formula & symmetry & system & observed & method & remark & result \\
\hline
RbInP(010) surface & C2/m, No. 12 & 10.4 Å slab & - & r2SCAN & - & surface energy γ 0.50 J m⁻² \\
Ga4Al2N3AsP2 & R3 & - & - & MS1 & doubtful: it includes the strain energy of another functional's geometry & energy relative to the composition-weighted average of Ga$_4$Al$_2$N$_3$P$_3$ and Ga$_4$Al$_2$N$_3$As$_3$ in their R3 forms 2.368 meV/atom \\
HfPt$_2$ & - & (101) thin film, ~13 Å slab cut parallel to {301} of the tetragonal parent structure, with Pd occupying the outermost Pt sites & - & PBEsol & - & average nearest-neighbor distance 2.724 Å; out-of-plane distance between the outermost atoms 11.48 Å; separation between a replacement atom and the closest atom in the rest of the thin film 2.712 Å \\
TiMo$_3$W$_2$PtAl & Pm, No. 6 & - & - & EAM (force field) & - & Hill-averaged shear modulus G$_H$ 96.47 GPa; Young's modulus E in the Hill approximation 255.5 GPa; maximum zone-centre phonon frequency ω$_{max}$ of the modelled cell 390.3 cm-1; energy relative to the composition-weighted average of TiMo$_5$PtAl and TiW$_5$PtAl in their Pmm2 forms 2.712 meV/atom; Poisson's ratio (Hill) 0.324; polycrystalline longitudinal elastic wave velocity v$_l$ 5.653 km/s \\
ZrGe & Pnma & - & - & AM05 & doubtful: the average over energy may be far from the value at the Fermi level itself, and can even change the other way & electronic density of states near the Fermi level (within about 0.4 eV) 0.319 states/eV per atom \\
Mg$_3$Ir$_2$RhSn$_3$ & P-62m, No. 189 & neutral Rh antisite on the Ir site, 27-atom supercell, referenced to the pure elements & - & PET-OMAD-S (machine-learned potential) & - & E$_f$ -0.36 eV \\
Rb$_2$IrO$_2$F$_4$ & C2/m, No. 12 & - & - & SevenNet-0 (machine-learned potential) & - & K$_0$ 24 GPa \\
HfVO$_4$(001) surface & P2$_1$/c, No. 14 & 14.6 Å slab & - & PBEsol & - & work function Φ 5.08 eV \\
MgPd$_8$(100) surface & I4/mmm, No. 139 & 12.4 Å slab & - & r2SCAN & - & work function Φ 4.64 eV \\
Mg$_3$Pb$_3$P$_2$TeO$_{14}$ & P321, No. 150 & Sb-for-P substitution, 1 out of 4 & - & r2SCAN & - & length of lattice vector a 8.485 Å; lattice constant c 5.253 Å; average bond length at the dopant site (4 nearest neighbors) 1.872 Å; relative variation of the volume per atom 2.134 % \\
1T-platinum disulfide & - & Fe-for-Pt substitution, x_Fe = 5.56% & undoped PtS2 (P-3m1): band gap 0.95 eV (layer-type structure) & r²SCAN0 & doubtful: the k-mesh, or the interpolation on it, may be too coarse & theoretical largest spacing between adjacent energy levels near the Fermi level 0.773 eV; total spin moment per cell 2 Bohr magnetons \\
BaCaLa$_2$Rh & P4/mmm, No. 123 & neutral O in an interstitial position, periodic cell with 30 atoms & - & WC & - & electronic density of states near the Fermi level (within about 0.4 eV) 1.060 states/eV per atom \\
AgCu3 & P4/mmm & - & - & LDA & - & electronic density of states near the Fermi level (within about 0.4 eV) 0.287 states/eV per atom \\
IrCoGe$_2$(110) surface & Fm-3m, No. 225 & 4.2 Å slab & - & PBEsol & - & net spin moment 0.00 Bohr magnetons per atom \\
BaPt$_4$Al$_4$ & - & (101) thin film, ~8 Å thick, indexed on the ordered crystal's axes, outermost Al replaced by Zn & - & HISS+SOC & - & theoretical E$_g$ 0.00 eV \\
Hf$_3$Si$_2$(101) surface & P4/mbm, No. 127 & 6.4 Å slab & - & rev-vdW-DF2 & - & electronic density of states near the Fermi level (within about 0.2 eV) 0.859 states/eV per atom \\